DFT results

GaN [P63mc], In on Ga's site at the perfect basal screw dislocation, Burgers vector 1/3⟨11-20⟩, line along ⟨11-20⟩, core structure: shuffle set, in the middle of a six-membered ring, one defect per 12.7 Å of line by HSE06 on r2SCAN geometries (remark: the same calculation in r2SCAN missed its lab check in Si) => dislocation binding energy of the defect with charge 0, positive if attractive 0.78 eV
silicon carbide [P6_3mc, #186], interstitial oxygen at the basal 90° Shockley partial with an carbon core, 4H polytype, Burgers vector 1/3⟨1-100⟩, line along ⟨11-20⟩, glide plane (0001), core structure: glide set, with the double-period reconstruction, one defect per 12.3 Å of line by HSE06 on r2SCAN geometries (remark: the same calculation in r2SCAN missed its lab check in Si; the core shifts or is rebuilt, so it depends on the defects' spacing) => binding energy to the dislocation (positive = attractive) at a Fermi level 0.49 eV above the VBM 5.90 eV, binding energy to the dislocation (positive = attractive) at a Fermi level 2.91 eV above the VBM 2.89 eV
silicon [Fd-3m, #227], Si interstitial at the vacancy-type Frank partial, Burgers vector 1/3⟨111⟩, line along ⟨110⟩, fault plane (111), core structure: 5/7 ring, with every atom fourfold, one defect per 15.4 Å of line by r²SCAN (remark: this method missed its lab check; may include the metastable core's own relaxation) => defect–dislocation binding energy at midgap EF, q = 0 at the core and q = +2 in the bulk, positive for attraction 2.82 eV, dislocation binding energy of the defect with charge 0, positive if attractive 2.93 eV
aluminum arsenide [F-43m, #216], substitutional As on the Al site at the Al-core 90° Shockley partial, Burgers vector 1/6⟨112⟩, line along ⟨110⟩, glide plane (111), core structure: glide set, with the double-period reconstruction, one defect per 16.1 Å of line by r²SCAN (remark: this method missed its lab check in Si) => dislocation binding energy of the defect with charge 0, positive if attractive 1.54 eV